DFT results

Y2CoAl8 in P4/mmm, No. 123; r2SCAN+rVV10; density of states within about 0.4 eV of the Fermi level: 0.298 states/eV per atom
NbRu11 in R32, No. 155; r2SCAN+rVV10; density of states within about 0.4 eV of the Fermi level: 0.907 states/eV per atom
HfW2TiSi8 in Amm2, No. 38, at the lattice parameters of HfZr2TiSi8; PW91; density of states within about 0.4 eV of the Fermi level: 0.528 states/eV per atom
Nb4MnS8 in P6_3/mmc, No. 194; DFT (PBEsol) (remark: not the ground state); density of states within about 0.4 eV of the Fermi level: 0.405 states/eV per atom; spin polarisation near the Fermi level: 20.43 %; largest spin moment on one atom: 2.994 μB [measured: Mn0.25NbS2 (alloy): ordered moment = 3.4 μB (for Mn, 4.2 K)]